First-principles data

In-Ga-Zn oxide (amorphous, 2:1:3 metal atomic ratio), O atom (neighbours Ga at 1.84 Å (which has 4 O), Zn at 2.00 Å (5 O), Zn at 2.05 Å (4 O), Ga at 2.14 Å (5 O)), quenched sample no. 7, free of defects, convolved with a 1 eV broadening function, energies calibrated on the observed peak of ZnO
functional: LAK with a full core hole on r²SCAN geometries
remark: not checked against measurements; a learned potential made the glass
peak cross-section of the O K-edge absorption (1st of 2 peaks): 0.73 Mb
peak cross-section of the O K-edge absorption (2nd of 2 peaks): 1.01 Mb

YAl3N4 in Cm, Li at an interstitial site, ordered phase of the alloy
functional: HSE
remark: a lower state may be missing; this method missed its lab check
highest stable charge: 1 e
lowest stable charge: 0.00 e

trigonal LiNbO3, Pt at an interstitial site, chemical potentials referenced to the elemental phases
functional: HSE
remark: a lower state may be missing; the guest may have taken a host atom's site; a hybrid suits this metal reservoir poorly; not checked against measurements
formation energy with Fermi level in mid gap: 1.48 eV
most stable charge with Fermi level in mid gap: 4 e
formation energy with Fermi level at valence band top (charge +5): -9.51 eV
formation energy with Fermi level at valence band top (charge +4): -8.78 eV
formation energy with Fermi level at valence band top (charge +2): -2.29 eV
formation energy with Fermi level at valence band top (charge 0): 4.68 eV

decomposition of surface-bound MoOCl4 to surface-bound MoCl4 and O on Mo(321) with 10.8 coadsorbed NH per nm², lateral cell area: 1.11 nm²
functional: harmonic transition-state theory on RPBE//rev-vdW-DF2
remark: the layer rearranges into a higher form than its reference, and a lower one may exist; only an estimate, as no saddle converged; may be too fast, as any rise to the separated fragments isn't counted
log10 of the reaction probability per collision from the gas (300 °C, if the layer doesn't block it): 0.0